Calculated properties

SiH3CH3(ads) → CH3(ads) + SiH3(ads) on Si-terminated MoSi2(112) (tetragonal phase) precovered with 16.9×10¹⁴ Si atoms/cm², periodic surface cell of 1.24 square nanometres
functional: optB88-vdW//rev-vdW-DF2
remark: the same calculation in rev-vdW-DF2 missed its lab check on clean surfaces' barriers; the layer has a lower arrangement that the search missed; the surface itself rearranges; counts from the reactant's rearranged layer; the top may be too high, as its layer is in a higher form than the reactant's
TS energy vs. gas-phase reactant: 1.13 eV

amorphous In-Ga-Zn oxide (In:Ga:Zn = 2:3:1), O atom (bonded to 2 In and 2 Ga; 3.03 Å from the defect) at interstitial H (charge +1; as a hydroxyl; nearest metals Ga at 2.4 Å, Ga at 2.7 Å, Ga at 2.7 Å, Ga at 3.4 Å and In at 3.5 Å)
functional: DFT-r2SCAN
remark: not checked against measurements; a learned potential made the glass; without the cell's charged background, about 0.2 eV higher per unit of positive charge; with the core hole its sign may differ
initial-state oxygen 1s core-electron binding energy minus its mean value in the film without defects: -0.05 eV
O 1s BE shift (initial state only, same atom, defective minus pristine): 0.09 eV